Simulation summary

r2SCAN predicts that a-Ir$_{30}$Pt$_{20}$W$_{50}$ (remark: a learned potential made the glass) has a density ρ of 19.82 g cm⁻³, a mean coordination number of 11.8, a mean bond length of 2.794 Å and an energy of formation of 0.0495 eV atom⁻¹.
r2SCAN predicts that a-Ni$_{79}$W$_{11}$P$_{10}$ (remark: a learned potential made the glass) has a density ρ of 10.30 g cm⁻³, a mean coordination number of 12.0, a mean bond length of 2.498 Å and an energy of formation of -0.0587 eV atom⁻¹.
r2SCAN gives melt-quenched amorphous Al$_{2}$O$_{3}$-La$_{2}$O$_{3}$-SiO$_{2}$-TiO$_{2}$ (molar ratio 32.8:29.1:26.7:11.3) (remark: a learned potential made the glass) a ΔE$_{f}$ of -3.346 eV atom⁻¹.
r2SCAN with HSE06's shift gives melt-quenched amorphous Te$_{50}$Sb$_{32}$Ga$_{18}$ (remark: a learned potential made the glass) an index of refraction at 1550 nm of 4.506.
r2SCAN gives amorphous B39La30Si26P5 oxide (remark: a learned potential made the glass) a zero-frequency dielectric constant of 10.1.
r2SCAN with HSE06's shift gives melt-quenched amorphous Te$_{49}$Se$_{40}$Ge$_{11}$ (remark: a learned potential made the glass; this method failed a lab check: Tauc gap, between like materials) a theoretical optical band gap (Tauc) of 0.885 eV.
r2SCAN+rVV10 gives melt-quenched amorphous SiO$_{2}$-Y$_{2}$O$_{3}$-La$_{2}$O$_{3}$ (molar ratio 81.7:10.1:8.3) (remark: a learned potential made the glass) a density ρ of 3.462 g cm⁻³, an E-modulus of 77.1 GPa, a mean number of nearest neighbours around a cation of 4.78, a mean bond length of 1.953 Å and an energy of formation of -3.23 eV atom⁻¹.
r2SCAN+rVV10 gives melt-quenched amorphous Sb$_{40}$Se$_{33}$As$_{15}$S$_{12}$ (remark: a learned potential made the glass) a density ρ of 5.095 g cm⁻³, an E-modulus of 21.1 GPa, a mean coordination number of 2.69, a mean bond length of 2.624 Å and an energy of formation of -0.101 eV atom⁻¹.
r2SCAN+rVV10 gives melt-quenched amorphous In$_{2}$O$_{3}$-GeO$_{2}$-WO$_{3}$ (molar ratio 37:35.6:27.4) (remark: a learned potential made the glass) a density ρ of 6.271 g cm⁻³, an E-modulus of 84.3 GPa, a mean number of nearest neighbours around a cation of 5.30, a mean bond length of 2.012 Å and an energy of formation of -1.90 eV atom⁻¹.
r2SCAN with HSE06's shift gives melt-quenched amorphous Si$_{0.51}$Ca$_{0.49}$O$_{0.99}$N$_{0.35}$ (remark: a learned potential made the glass) a theoretical optical band gap (Tauc) of 5.19 eV and an index of refraction at 633 nm of 1.764.
r2SCAN gives a-B$_{20}$Zr$_{80}$ (remark: a learned potential made the glass) a density ρ of 6.299 g cm⁻³, a mean coordination number of 11.7, a mean bond length of 3.024 Å and an energy of formation of -0.0911 eV atom⁻¹.
r2SCAN with HSE06's shift gives melt-quenched amorphous Se$_{50}$S$_{45}$Sb$_{5}$ (remark: a learned potential made the glass) an index of refraction at 1550 nm of 2.467.
r2SCAN predicts that melt-quenched amorphous ZrO$_{2}$-TiO$_{2}$ (28 mol% TiO$_{2}$, balance ZrO$_{2}$) (remark: a learned potential made the glass) has a zero-frequency dielectric constant of 27.0.
r2SCAN gives melt-quenched amorphous Si$_{0.95}$Zr$_{0.05}$ON$_{0.67}$ (remark: a learned potential made the glass) a zero-frequency dielectric constant of 5.81.
r2SCAN+rVV10 gives melt-quenched amorphous HfO$_{2}$-Al$_{2}$O$_{3}$-MgO (molar ratio 64.4:13:22.6) (remark: a learned potential made the glass) a density ρ of 7.309 g cm⁻³, an E-modulus of 154 GPa, a mean number of nearest neighbours around a cation of 5.74, a mean bond length of 2.040 Å and an energy of formation of -3.50 eV atom⁻¹.
r2SCAN with HSE06's shift gives amorphous Ta31Ti31Bi17Te21 oxide (remark: a learned potential made the glass) a theoretical optical band gap (Tauc) of 3.88 eV and an index of refraction at 633 nm of 2.267.
r2SCAN+D3 predicts that melt-quenched amorphous S$_{55}$Ge$_{25}$As$_{20}$ (remark: a learned potential made the glass) has a ΔE$_{f}$ of -0.178 eV atom⁻¹.
r2SCAN with HSE06's shift gives melt-quenched amorphous B$_{0.6}$H$_{0.4}$ (1.626 g/cc) (remark: a learned potential made the glass; this method failed a lab check: refractive index) an index of refraction at 633 nm of 2.427.
r2SCAN with HSE06's shift gives melt-quenched amorphous Se$_{58}$S$_{37}$Si$_{5}$ (remark: a learned potential made the glass; this method failed a lab check: Tauc gap, between like materials) a theoretical optical band gap (Tauc) of 1.79 eV.
r2SCAN predicts that melt-quenched amorphous Ta$_{0.37}$Si$_{0.35}$La$_{0.28}$O$_{1.59}$N$_{0.3}$ (remark: a learned potential made the glass) has a ΔE$_{f}$ of -2.837 eV atom⁻¹.
r2SCAN gives amorphous Zn54In26W20 oxide (remark: a learned potential made the glass) a zero-frequency dielectric constant of 15.4.
r2SCAN with HSE06's shift predicts that melt-quenched amorphous Si$_{0.62}$B$_{0.23}$Al$_{0.15}$O$_{1.32}$N$_{0.33}$ (remark: a learned potential made the glass) has a theoretical optical band gap (Tauc) of 5.89 eV and an index of refraction at 633 nm of 1.571.
r2SCAN gives melt-quenched amorphous SiO$_{2}$-Al$_{2}$O$_{3}$-Y$_{2}$O$_{3}$ (molar ratio 74.2:18.2:7.5) (remark: a learned potential made the glass) a ΔE$_{f}$ of -3.06 eV atom⁻¹.
r2SCAN gives melt-quenched amorphous ZnO-In$_{2}$O$_{3}$-SiO$_{2}$ (molar ratio 45.2:19:35.7) (remark: a learned potential made the glass) a zero-frequency dielectric constant of 10.7.
r2SCAN with HSE06's shift gives melt-quenched amorphous Ge$_{50}$S$_{31}$Sb$_{13}$Sn$_{6}$ (remark: a learned potential made the glass; this method failed a lab check: Tauc gap, between like materials) a theoretical optical band gap (Tauc) of 0.418 eV.
a learned potential predicts that amorphous Al35Ta35La30 oxide has a density ρ of 6.112 g cm⁻³, an atom density of 72.82 atoms/nm³ and a mean cation co-ordination number of 5.884.
r2SCAN gives melt-quenched amorphous SiO$_{2}$-P$_{2}$O$_{5}$ (molar ratio 85.7:14.3) (remark: a learned potential made the glass) a zero-frequency dielectric constant of 3.99.
r2SCAN predicts that melt-quenched amorphous Se$_{63}$Si$_{37}$ (remark: a learned potential made the glass) has a zero-frequency dielectric constant of 6.50.
r2SCAN with HSE06's shift gives melt-quenched amorphous Sb$_{50}$As$_{20}$Te$_{18}$S$_{12}$ (remark: a learned potential made the glass) an index of refraction at 1550 nm of 5.369.
r2SCAN predicts that amorphous Fe70B21P9 (remark: a learned potential made the glass) has a density ρ of 7.032 g cm⁻³, a mean coordination number of 11.9, a mean bond length of 2.450 Å and an energy of formation of -0.0677 eV atom⁻¹.
r2SCAN with HSE06's shift predicts that amorphous As18Se49S33 (remark: a learned potential made the glass) has an index of refraction at 1550 nm of 2.549.
r2SCAN+rVV10 predicts that amorphous H42C23Si20N15 at 2.481 g/cm³ (remark: a learned potential made the glass) has an E-modulus of 176 GPa, a mean coordination number of 3.75, a mean bond length of 1.747 Å, an energy of formation of -0.270 eV atom⁻¹ and a hydrostatic stress (compression positive) of 13 GPa.